DFT results

When HFeSe2 (Pnnm) is calculated with TPSS, the net spin moment is 0.22 μB per atom.